- amorphous InGaZnO4 (cooled at 3 K/ps), Ga atom (with a share of the trapped electrons; neighbours O at 1.86, 1.90 and 1.97 Å; nearest metal In at 2.72 Å; 3.58 Å from the defect) at interstitial H (charge -1; as a hydroxyl; nearest metals Ga at 2.6 Å, Ga at 2.6 Å, Zn at 3.1 Å, Zn at 3.1 Å and Zn at 3.2 Å): r²SCAN ΔSCF (remark: not checked against measurements; a learned potential made the glass; metals trap two of the electrons, and in HSE06 such forms are almost never as stable as charge +1; includes a lasting rearrangement of the glass; without the cell's charged background, about 0.2 eV higher per unit of positive charge) ΔBE(Ga 2p) relative to the Ga mean in the defect-free film -0.21 eV
- beta-Ga2O3 (space group C2/m), Se on O's site, charge 0, on the O site with 3 Ga at 1.84 to 1.94 Å, atom: Ga with 3 O at 1.82 to 1.85 Å and 1 Se at 2.27 Å, 2.3 Å from the defect: PBEsol ΔSCF on r²SCAN geometries (remark: such values missed their lab check, which had only other elements) Ga 2p BE shift referenced to the same crystallographic site in the pristine host 0.07 eV, Ga 2p BE shift referenced to the mean over Ga sites in the pristine host 0.13 eV
- wurtzite GaN (space group P63mc), F on N's site next to O on N's site, charge +1, atom: Ga with 2 N at 2.00 Å, 1 O at 2.11 Å, 1 F at 2.43 Å and 1 Ga at 2.70 Å, 2.1 Å from the defect: PBEsol ΔSCF on r²SCAN geometries (remark: such values missed their lab check, which had only other elements) Ga 2p core-level binding energy shift from the defect-free crystal 0.36 eV
- amorphous In-Ga-Zn oxide (In:Ga:Zn = 1:2:1), nearest metal to an H on metal at an O vacancy holding one H (charge -1; with two electrons trapped on metals): HSE06 ΔSCF on r²SCAN geometries (remark: not checked against measurements; a learned potential made the glass; without the cell's charged background, about 0.2 eV higher per unit of positive charge; some sites may ionize in a larger cell; some sites aren't minima in HSE06; some sites include a lasting rearrangement of the glass; most sites are probably less stable than at charge +1) average Ga 2p chemical shift at 8 gallium sites from the mean gallium binding energy in the defect-free film -0.34 eV, min. ΔBE(Ga 2p) (8 Ga sites, vs. mean Ga BE of the defect-free film) -0.68 eV, maximum ΔE_B(Ga 2p) over 8 Ga-occupied sites, referenced to the mean for Ga in the defect-free film -0.13 eV
- a-In–Ga–Zn–O with cation ratio In:Ga:Zn = 1:3:2, Ga atom (neighbours O at 1.89, 1.97, 1.97 and 2.06 Å; H at 1.64 Å; nearest metal Ga at 3.02 Å; 1.64 Å from the defect) at interstitial H (charge -1; as H on metal; nearest metals Ga at 1.6 Å, Zn at 1.8 Å, Ga at 3.0 Å, Ga at 3.3 Å and Zn at 3.4 Å): LAK ΔSCF on r²SCAN geometries (remark: not checked against measurements; a learned potential made the glass; usually not the lowest form at this charge; without the cell's charged background, about 0.2 eV higher per unit of positive charge) ΔBE(Ga 2p) relative to the Ga mean in the defect-free film -0.22 eV